First-principles data

Task: estimate the HSE06 result for interstitial H near the interface of amorphous HfO2 on amorphous In3GaZn2O8 (3.0 Å into the amorphous In3GaZn2O8 from interface 1, bonded to 1 O at charge +1, bonded to 1 Ga + 1 In at charge -1) (remark: one site in one model; a metastable level; the glass itself may hold the carrier; this method missed its lab check; includes rebonding).
Answer: mass-weighted displacement ΔQ between the charge states (0/-1) 12.4 amu^½ Å

Q: What does ωB97M-V//r2SCAN+rVV10 give for the reaction Zr* + 4 F* + HCl(g) → Zr vacancy + ZrF3Cl(g) + HF(g) at a top Zr atom (originally bonded to 6 F) on β-ZrF4(100) surface (1.54 nm^2 surface supercell) (remark: r2SCAN+rVV10 missed its lab check on which materials etch)?
A: The overall reaction energy per atom removed is 3.71 eV.

Task: estimate the PBE0-D3(BJ)/SMD//B3LYP-D4 with 12 explicit outer waters result for [In(H2O)6]³⁺ + C6H4N3⁻ ⇌ [In(C6H4N3)(H2O)5]²⁺ + H2O in water (ligand, in any protonation state: benzotriazole) (remark: the same calculation in ωB97M-V/SMD missed its lab check; the method's mean absolute error on like measurements is 2.2 log units).
Answer: log10 of the binding constant at 25 °C 3.5

Q: What does r2SCAN+rVV10 give for the antipolar Pbca phase of ZrO2 with Sc substituted on 6.25% of the cation sites and 1.56% of the O sites vacant for charge compensation (ε_xx = ε_yy = +3% referred to the polar phase's (111) plane, this phase's own lowest-energy orientation, one SQS realization, Zr30Sc2O63)?
A: The effective coordination number of Sc is 6.2, the mean bond length of Sc is 2.165 Å, the effective coordination number of Zr is 6.6, the mean bond length of Zr is 2.162 Å, the effective coordination number of O is 3.4 and the mean bond length of O is 2.162 Å.

Q: What does HSE06 on r2SCAN+rVV10 geometries give for polar orthorhombic (Pca21) HfO2 ((011) film at -2% biaxial strain, lowest unconstrained path found for polarization reversal in 32 formula units)?
A: The theoretical band gap (at the transition state) is 6.2 eV.

Task: estimate the ωB97M-V/SMD//B3LYP-D4 with no outer waters result for [Zn(H2O)6]²⁺ + C2H3N ⇌ [Zn(C2H3N)(H2O)5]²⁺ + H2O in water (ligand, in any protonation state: acetonitrile) (remark: this method missed its lab check; the method's mean absolute error on like measurements is 8.1 log units).
Answer: log10 of the binding constant at 25 °C -0.6 and standard Gibbs energy of reaction at 25 °C 3.3 kJ/mol

Q: What does r2SCAN ΔSCF on r2SCAN+rVV10 geometries give for a C atom (in C2H6In; bonded to 3 H and In; one of 2 alike) of the adsorbed product of the step O-H* + InMe3 → O-InMe2* + CH4 on (0001) face of wurtzite-structure ZnO after hydroxylation, carrying 5.6 OH bridges per nm² (adsorption density 0.92 nm⁻²) (remark: its lab check passed, but had no case like this; the slab has an unscreened polarization field; the slab's own field lowers the top's lines by roughly 0.2 eV against the substrate's; the product may have lower forms)?
A: The core-level C 1s binding energy (from the vacuum level of the adsorbate-free surface, calibrated to one measured line) is 287.10 eV.

Task: estimate the HSE06 on r2SCAN geometries result for an O atom (bonded to 2 In, 1 Ga and 1 Zn; 3.59 Å from the defect) at an O vacancy holding one H (charge +1; as H on metal; the missing O was bonded to 2 In and 1 Zn; nearest metals In at 2.1 Å, In at 2.1 Å, Zn at 2.3 Å, Ga at 2.9 Å and Zn at 3.1 Å) in amorphous-phase InGaZnO4 (remark: such values missed their lab check; a learned potential made the glass; the structure isn't a minimum in HSE06).
Answer: quadrupole coupling C_Q of ¹⁷O -3.05 MHz